{"compound": "hexagonal boron nitride", "system": "C(B)–Si(B), at the measured lattice, charge +1, spin 1/2, about C1 symmetry, nucleus: N with 2 B at 1.43 to 1.44 Å and 1 Si at 1.68 Å, 1.68 Å from the atom with the most spin", "method": "DD-PBE0 on HSE06 geometries", "a_iso(¹⁴N) [MHz]": 18.1, "¹⁴N dipolar HFCC A_dip (A∥ = A_iso + 2A_dip) [MHz]": 3.86, "e²Qq/h (¹⁴N) [MHz]": -1.30, "net unpaired spin inside the atomic Voronoi polyhedron [electrons]": 0.069}
{"compound": "HfZrO4", "space_group": "Pc", "system": "W on Hf's site next to a vacancy of O, polar orthorhombic phase, Hf and Zr in alternate (001) planes, charge 0, spin 1, on the O site with 2 Hf and 2 Zr at a mean 2.19 Å, about C1 symmetry, nucleus: Zr with 7 O at 2.04 to 2.29 Å, 3.46 Å from the atom with the most spin", "method": "r2SCAN on HSE06 geometries", "remark": "hardly checked against measurements for such a metal; the isotropic part lacks core polarization; in a test radical the isotropic part was over 25% off the all-electron value", "axial hyperfine parameter b of ⁹¹Zr (defined by A∥ = a + 2b) [MHz]": -0.28}